Q: What does r2SCAN+rVV10 give for aniline adsorbed on bare amorphous HfO2 (1.19 nm² cell) (remark: one patch of a glass that a learned potential made)?
A: The shortest N–Hf distance between the molecule and the surface (N in the molecule, Hf in the surface) is 2.35 Å, the shortest H–O distance between the molecule and the surface (H in the molecule, O in the surface) is 2.26 Å, the largest relative N–C bond length change (elongation) in the adsorbed molecule is 4 % and the net Bader charge of the adsorbed molecule is 0.09 e.